Calculated properties

PbAg2O2 (C2/c, monoclinic), temperature: 300 by Boltzmann equation in r2SCAN -> mean phonon thermal conductivity at 300 K calculated with the r2SCAN functional 2.36 W/mK, minimum over directions of the lattice thermal conductivity κ_l at 300 K from r2SCAN Boltzmann transport 1.73 W/mK, ratio of maximum to minimum directional lattice thermal conductivity at 300 K from the Boltzmann transport equation with the r2SCAN functional 1.76, r2SCAN Boltzmann-equation mean phonon linewidth relative to frequency at 300 K 2.37 %, fractional contribution of intermode tunnelling to κ_ph at T = 300 K from the phonon Boltzmann equation in r2SCAN 7.15 %